{"formula": "monoclinic CdSn2SeTe2(0 1 0) surface", "sg": "P2_1/m", "case": "4.4 Å film", "xc": "LDA", "remark": "doubtful: it includes the strain energy of another functional's geometry", "E_surf [J/m^2]": 0.3}
{"formula": "ordered Sb2S1.5Te1.5", "case": "S_Sb (q = 0) (next to 2 S and 4 Te) in a sheet, 20-atom cell, from the pure elements", "xc": "PET-OMat-S (machine-learned potential)", "E_form [eV]": 0.8}